We ran harmonic transition-state theory on RPBE//rev-vdW-DF2 on SiHCl3* → SiCl3* + H* on Mo(321) (remark: the path may rise further; it probably has a faster way to split; only an estimate, as no saddle converged; further bonds break past the saddle) and found that its log10(kf/s⁻¹) at 200 °C is 10.3, its log10(kf/s⁻¹) at 300 °C is 10.6, its log10(kf/s⁻¹) at 400 °C is 10.8, its lg(k_rev/s⁻¹) at 300 °C, site-normalised, unit coverages is 1.7 and its log10 of the reactive uptake coefficient per gas-surface collision at T = 300 °C is -6.3.
We ran harmonic transition-state theory on r2SCAN+rVV10//rev-vdW-DF2 on the reaction cyclo[C(C(C)(CH2))CCHC(CH2)CHCH]* + O* → cyclo[C(C(C)(CH2))CCC(CH2)CHCH]* + OH* on Ru(10-15) (remark: the same calculation in rev-vdW-DF2 missed its lab check on barriers; a lower minimum lies just before the saddle) and found that its log10 k_fwd (s⁻¹ per site, unit coverages) at 200 °C is -1.7, its log10 k_fwd (s⁻¹ per site, unit coverages) at 300 °C is 1.0 and its log10 k_fwd (s⁻¹ per site, unit coverages) at 400 °C is 2.8.
When the surface reaction MoF2(ads) + H(ads) → MoF(ads) + HF(ads) on Si-terminated hexagonal MoSi2(10-11) is calculated with harmonic transition-state theory on r2SCAN+rVV10//rev-vdW-DF2 (remark: the same calculation in rev-vdW-DF2 missed its lab check on barriers; the saddle is only one stage's, and another may be higher; DFT didn't follow the whole path), the log10 k_fwd (s⁻¹ per site, unit coverages) at 200 °C is -1.0, the log10 k_fwd (s⁻¹ per site, unit coverages) at 300 °C is 1.7, the log10 k_fwd (s⁻¹ per site, unit coverages) at 400 °C is 3.6 and the lg(k_rev/s⁻¹) at 300 °C, site-normalised, unit coverages is 9.1.
We ran harmonic transition-state theory on optB88-vdW//rev-vdW-DF2 on the Langmuir–Hinshelwood step ZnF(a) + H(a) → Zn(a) + HF(a) on the (111) face of Rh (remark: the same calculation in rev-vdW-DF2 missed its lab check on barriers; the saddle is only one stage's, and another may be higher; DFT didn't follow the whole path) and found that its log10 k_fwd (s⁻¹ per site, unit coverages) at 200 °C is 3.5, its log10 k_fwd (s⁻¹ per site, unit coverages) at 300 °C is 5.1, its log10 k_fwd (s⁻¹ per site, unit coverages) at 400 °C is 6.3 and its lg(k_rev/s⁻¹) at 300 °C, site-normalised, unit coverages is 11.3.
When the reaction RhH(PF3)4* → RhH(PF3)3* + PF3* on Al/Rh-terminated RhAl(110) is calculated with harmonic transition-state theory on RPBE//rev-vdW-DF2 (remark: the reactant is unbound in this method, so this means little), the log10(kf/s⁻¹) at 200 °C is 0.6, the log10(kf/s⁻¹) at 300 °C is 2.8 and the log10(kf/s⁻¹) at 400 °C is 4.3.
We ran harmonic transition-state theory on r2SCAN+rVV10//rev-vdW-DF2 on the conversion of adsorbed CH3C(CH3)N and adsorbed oxygen into adsorbed CH3C(CH2)N and adsorbed OH on W(110) (remark: the same calculation in rev-vdW-DF2 missed its lab check on barriers) and found that its log10 k_fwd (s⁻¹ per site, unit coverages) at 200 °C is -0.8, its log10 k_fwd (s⁻¹ per site, unit coverages) at 300 °C is 1.5, its log10 k_fwd (s⁻¹ per site, unit coverages) at 400 °C is 3.1 and its lg(k_rev/s⁻¹) at 300 °C, site-normalised, unit coverages is 6.2.
We ran harmonic transition-state theory on rev-vdW-DF2 on the reaction Ir(cyclo[CCHCHCHCH])(C2H4)2* → Ir(C2H4)2* + cyclo[CCHCHCHCH]* on Ir(111) (remark: this method missed its lab check on barriers; the saddle has no imaginary mode on a rigid slab; the saddle is mainly another motion than the bond's breaking) and found that its log10(kf/s⁻¹) at 200 °C is 5.3, its log10(kf/s⁻¹) at 300 °C is 6.8, its log10(kf/s⁻¹) at 400 °C is 7.8 and its lg(k_rev/s⁻¹) at 300 °C, site-normalised, unit coverages is 10.3.
We ran harmonic transition-state theory on rev-vdW-DF2 on Cl atom transfer from adsorbed SiHCl2 to the Si-terminated C54-TiSi2(111) surface, leaving SiHCl* (remark: this method missed its lab check on barriers) and found that its log10(kf/s⁻¹) at 200 °C is 10.8, its log10(kf/s⁻¹) at 300 °C is 11.1, its log10(kf/s⁻¹) at 400 °C is 11.3 and its lg(k_rev/s⁻¹) at 300 °C, site-normalised, unit coverages is 10.5.